Calculated properties

Task: estimate the hybrid DFT (HSE06) result for NiTi2O2(PO4)2 in P21/c.
Answer: calculated min. direct gap 4.57 eV

Q: What does hybrid DFT (HSE06) give for Rb2NaCrH6 in Fm-3m?
A: The calculated min. direct gap is 4.58 eV.

Task: estimate the hybrid DFT (HSE06) result for C3H14N2O11S2U in P2/c.
Answer: calculated min. direct gap 4.40 eV, calculated band gap in the presence of spin-orbit coupling 4.14 eV and calculated minimum direct band gap with spin-orbit coupling 4.14 eV

Q: What does hybrid DFT (HSE06) give for C13H17NO4S in P21?
A: The calculated min. direct gap is 5.29 eV and the calculated band gap in the presence of spin-orbit coupling is 5.28 eV.